Na2CuPS4 (space group I-4) | r2SCAN meta-GGA | lowest optical phonon at the zone centre (negative if imaginary): 54.07 cm⁻¹ | mean electronic relative permittivity: 4.975 | long-wavelength refractive index (mean over directions): 2.231 | birefringence (extraordinary less ordinary index): -0.061
Li2BaTiO4 (space group I-42m), -0.75% uniaxial strain along [001] | DFT (PBEsol) | lowest optical phonon at the zone centre (negative if imaginary): 143.7 cm⁻¹ | mean electronic relative permittivity: 3.796 | long-wavelength refractive index (mean over directions): 1.948 | birefringence (extraordinary less ordinary index): 0.038
CrNbWN3 (space group P3m1) | PET-OMat-S (machine-learned potential) (remark: not the ground state) | lowest optical phonon at the zone centre (negative if imaginary): 32.58 cm⁻¹
GeBi2Te4 (space group R-3m) | optPBE-vdW | lowest optical phonon at the zone centre (negative if imaginary): 20.12 cm⁻¹
Sb2SSeTe (space group P2_1/m), under biaxial strain of +1% in the (010) plane | r2SCAN+D3(BJ) | lowest optical phonon at the zone centre (negative if imaginary): 30.07 cm⁻¹
CsLiS (space group R-3m) | PET-OMAD-S (machine-learned potential) | lowest optical phonon at the zone centre (negative if imaginary): 36.70 cm⁻¹
MgZn4SeTe4 (space group R3m) | r2SCAN meta-GGA | lowest optical phonon at the zone centre (negative if imaginary): 27.95 cm⁻¹
Cu3Sc3SeS5 (space group P31m), on the lattice of Cu3Al3SeS5 | r2SCAN meta-GGA | lowest optical phonon at the zone centre (negative if imaginary): -43.15 cm⁻¹
SrNiCu2 (space group R3m) | DFT (PBEsol) | lowest optical phonon at the zone centre (negative if imaginary): 65.37 cm⁻¹ | resistivity from phonons at 300 K (in the basal plane): 4.742 μΩ cm | resistivity from phonons at 300 K (along c): 15.64 μΩ cm | electron-phonon coupling constant λ: 0.135 | electrons' mean free path at 300 K: 21.94 nm
YNi3Cu2 (space group P6/mmm), under biaxial strain of +1.5% in the (0001) plane | HSE06 hybrid DFT | lowest optical phonon at the zone centre (negative if imaginary): 45.20 cm⁻¹
SrO2 (space group Immm), cell parameters taken from CaO2 | MACE-MPA-0 (machine-learned potential) | lowest optical phonon at the zone centre (negative if imaginary): 258.5 cm⁻¹
Hf4Ru (space group I4/m) | DFT (PBEsol) | lowest optical phonon at the zone centre (negative if imaginary): 61.43 cm⁻¹
ZnLi3 (space group Pm-3m) | PET-OMAD-S (machine-learned potential) | lowest optical phonon at the zone centre (negative if imaginary): 182.9 cm⁻¹
CdI2-type SiS2, under biaxial strain of -1.5% in the (0001) plane | r2SCAN+D3(BJ) | lowest optical phonon at the zone centre (negative if imaginary): 244.6 cm⁻¹
CdCuO2 (space group I-42d) | DFT (PBEsol) | lowest optical phonon at the zone centre (negative if imaginary): 67.67 cm⁻¹
Nb6Cr (space group C2/m), ε_[100] = -1%, uniaxial | r2SCAN meta-GGA | lowest optical phonon at the zone centre (negative if imaginary): 95.03 cm⁻¹